Simulation summary

B1 indium mononitride, (001)-oriented surface, thickness t = 11.6 Å / DFT (PBEsol) (remark: doubtful) / WF: 4.29 eV
TaW, (010) slab, thickness ≈ 12 Å, indexed as {110} in the underlying cubic cell, Nb substituted for the outermost Ta / DFT (LDA) / WF: 4.44 eV